With r²SCAN, we obtain for Sr₂Li₂BrCl₅ (space group P1, no. 1) (remark: doubtful: two programs disagree under PBEsol) an orientationally averaged effective hole mass (harmonic average) of 2.166 m_0.
With v2-sregTM, we obtain for GaZn₂LiO₄ (space group I-42m, no. 121) an orientationally averaged effective hole mass (harmonic average) of 0.799 m_0.
With rVV10, we obtain for BiAs₂PS₆ (space group Pm, no. 6) (remark: doubtful: two programs disagree under rVV10) an orientationally averaged effective hole mass (harmonic average) of 1.469 m_0.
With HISS, we obtain for MgTeO4 (space group I-4) (remark: doubtful) an orientationally averaged effective hole mass (harmonic average) of 5.581 m_0.